First-principles data

Calculations on a dilute Al solute in HfGe (space group Pnma) with r2SCAN meta-GGA yield a heat of solution of Al of 0.09 eV, a heat of solution of Al at saturation of 0.44 eV, a change of volume by one atom of Al of 0.8 Å³ and a binding energy of Al with a vacancy of -0.13 eV.